Computed values

rhombohedral Li7O6Ta (R3, No. 146), (11-20) biaxial strain, ε = -0.75% by r2SCAN (remark: without LO-TO splitting) -> top zone-centre optical mode 763 cm^-1
tetragonal Cu2O2S2ScY (P4mm, No. 99) by PBEsol (remark: without LO-TO splitting) -> top zone-centre optical mode 559 cm^-1
hexagonal ordered LuCl1.5I1.5 (P-6, No. 174), in the unit cell of La2Cl3I3 by PBEsol (remark: without LO-TO splitting) -> top zone-centre optical mode 216 cm^-1
orthorhombic ordered CsLi2P0.5Sb0.5 (Pmm2, No. 25) by HSE06 (remark: without LO-TO splitting) -> top zone-centre optical mode 456 cm^-1
monoclinic ordered Ge0.875Si0.125 (Cm, No. 8), under +4.5% shear between [100] and [010] by Tersoff (force field) (remark: without LO-TO splitting) -> top zone-centre optical mode 425 cm^-1
monoclinic ordered Cs0.5Na0.5GeF3 (Pm, No. 6) by PBEsol (remark: without LO-TO splitting) -> top zone-centre optical mode 547 cm^-1
rhombohedral Cr3N2 (R-3m, No. 166) by r2SCAN (remark: doubtful; without LO-TO splitting) -> top zone-centre optical mode 631 cm^-1
rhombohedral AsISrZn (R-3m, No. 166) by r2SCAN+D3(BJ) (remark: without LO-TO splitting) -> top zone-centre optical mode 209 cm^-1